Calculated properties

With rSCAN, we obtain for PbGeSi<sub>6</sub>C<sub>6</sub>Sn<sub>2</sub> (No. 6) (remark: doubtful: it includes the strain energy of another functional's geometry) an excess enthalpy over a mechanical mixture of Pm GeSi<sub>3</sub>C<sub>3</sub>Sn and Pm PbSi<sub>3</sub>C<sub>3</sub>Sn of 9.614 meV atom⁻¹.